RPBE gives a single Ir adatom at an A step (with a square microfacet), with Sb in every second site of its edge, of Ir(111) (remark: the same calculation in r2SCAN+rVV10 missed its lab check on metal adatoms; the adatom is metastable, as it's lower once it enters or rearranges the surface; the added element's arrangement is assumed) an Ead at the lower side of the step edge (isolated-atom reference, negative = stable) of -5.686 eV.
RPBE predicts that the CsCl-type NiAl(110) / Si-terminated fluorite NiSi2(111) junction (listed from the bottom up, matched at 12:11 surface cells, strained by up to 1.8%, each crystal's close-packed rows turned from the last one's by 6°) (remark: the same calculation in r2SCAN missed its lab check; an idealized interface) has a work of adhesion between NiAl (bottom) and NiSi2 (top) of 1.61 J/m².
r2SCAN+rVV10 gives the etch step (*O)Si(OH)3 + HF(g) → *OH + SiF(OH)3(g) (HF breaking the last Si-O back bond; once the site has reacted with 1 H2O) on hydroxylated (0001) surface of α-quartz SiO2 with 9.7 geminal Si-OH groups per nm² (1.44 nm² cell) a calculated band gap of the thin slab before the reaction step, including surface states of 6.31 eV and a calculated Eg (thin slab with surface states, after the step, any gaseous product desorbed) of 6.24 eV.
transition-state theory on r2SCAN+rVV10 predicts that the reaction HfCp(NMe2)3 → C11H22HfN3* + H* (by C-H scission; HfCp(NMe2)3 = (cyclopentadienyl)tris(dimethylamido)hafnium) at a full inhibitor layer of benzotriazole (bound by benzotriazole → C6H5N3*; 1.9 per nm²), less one molecule per cell, on bare Ru(0001) (1.57 nm² cell, gas at 10 Pa) (remark: not checked against measurements; a spectator ligand has slipped on or left its metal; with estimated vibrations) has an Arrhenius activation energy Ea with the adsorbed state as initial state, T = 250 °C of 0.46 eV, a log10 of the prefactor of the reaction from the adsorbed state in s⁻¹ at 250 °C of 13.1, a log10 k_fwd (k_fwd in s⁻¹, adsorbed reactant) at 250 °C of 8.6, a log10 of the rate constant of the reverse reaction in s⁻¹ at 250 °C of 3.6 and a log10 of the reaction probability per surface collision at 250 °C of 0.0.